Computed values

## ordered Sn0.25Ge0.75O2 [#21]
revPBE+D3(BJ) results
excess enthalpy over a mechanical mixture of I41/amd SnO2 and I41/amd GeO2: 34.02 meV per atom

## ordered Sn0.5Ge0.5O2 [#22]
WC results
remark: doubtful: it includes the strain energy of another functional's geometry
excess enthalpy over a mechanical mixture of I41/amd SnO2 and I41/amd GeO2: 52.54 meV per atom